Calculated properties

When the gas-phase reaction InF2Cl → InF2 + Cl is calculated with a collision-limit estimate on CCSD(T)//PBE0-D3(BJ) (remark: not checked against measurements), the log10 of the upper limit to the high-pressure-limit rate constant (s⁻¹) at 200 °C is -21.8, the log10 of the upper limit to the high-pressure-limit rate constant (s⁻¹) at 300 °C is -15.1 and the log10 of the upper limit to the high-pressure-limit rate constant (s⁻¹) at 400 °C is -10.4.
We ran a collision-limit estimate on r²SCAN-D4//PBE0-D3(BJ) on the gas-phase reaction ReCp(CO)2(N2) → ReCp(CO)(N2) + CO (remark: not checked against measurements; a ground state's spin is unsure) and found that its log10 of the upper limit to the high-pressure-limit rate constant (s⁻¹) at 200 °C is -14.9, its log10 of the upper limit to the high-pressure-limit rate constant (s⁻¹) at 300 °C is -9.1 and its log10 of the upper limit to the high-pressure-limit rate constant (s⁻¹) at 400 °C is -5.1.
When the gas-phase reaction Cu(hfac)2(PH3) → Cu(hfac)2 + PH3 (hfac: hexafluoroacetylacetonato) is calculated with a collision-limit estimate on ωB97M-V//PBE0-D3(BJ) (remark: not checked against measurements), the log10 of the upper limit to the high-pressure-limit rate constant (s⁻¹) at 200 °C is 12.9.
We ran a collision-limit estimate on ωB97M(2)//PBE0-D3(BJ) on the gas-phase reaction CH3I → CH2I + H (remark: not checked against measurements) and found that its log10 of the upper limit to the high-pressure-limit rate constant (s⁻¹) at 200 °C is -29.5, its log10 of the upper limit to the high-pressure-limit rate constant (s⁻¹) at 300 °C is -21.3 and its log10 of the upper limit to the high-pressure-limit rate constant (s⁻¹) at 400 °C is -15.5.
We ran a collision-limit estimate on ωB97M-V//PBE0-D3(BJ) on the gas-phase reaction SiCl3(acac) → SiCl2(acac) + Cl (acac: acetylacetonato) (remark: not checked against measurements) and found that its log10 of the upper limit to the high-pressure-limit rate constant (s⁻¹) at 200 °C is -14.8, its log10 of the upper limit to the high-pressure-limit rate constant (s⁻¹) at 300 °C is -9.3 and its log10 of the upper limit to the high-pressure-limit rate constant (s⁻¹) at 400 °C is -5.4.
We ran a collision-limit estimate on ωB97M(2)//PBE0-D3(BJ) on the gas-phase reaction COF2 → CF2 + O (remark: not checked against measurements) and found that its log10 of the upper limit to the high-pressure-limit rate constant (s⁻¹) at 200 °C is -55.2, its log10 of the upper limit to the high-pressure-limit rate constant (s⁻¹) at 300 °C is -42.5 and its log10 of the upper limit to the high-pressure-limit rate constant (s⁻¹) at 400 °C is -33.6.
We ran a collision-limit estimate on CCSD(T)//PBE0-D3(BJ) on the gas-phase reaction BF3(NMe3) → BF3 + NMe3 (remark: not checked against measurements) and found that its log10 of the upper limit to the high-pressure-limit rate constant (s⁻¹) at 200 °C is 5.3, its log10 of the upper limit to the high-pressure-limit rate constant (s⁻¹) at 300 °C is 7.7 and its log10 of the upper limit to the high-pressure-limit rate constant (s⁻¹) at 400 °C is 9.3.
When the gas-phase reaction Si(NMe2)(OMe)3 → Si(OMe)3 + NMe2 is calculated with a collision-limit estimate on CCSD(T)//PBE0-D3(BJ) (remark: not checked against measurements), the log10 of the upper limit to the high-pressure-limit rate constant (s⁻¹) at 200 °C is -27.9, the log10 of the upper limit to the high-pressure-limit rate constant (s⁻¹) at 300 °C is -19.6 and the log10 of the upper limit to the high-pressure-limit rate constant (s⁻¹) at 400 °C is -13.7.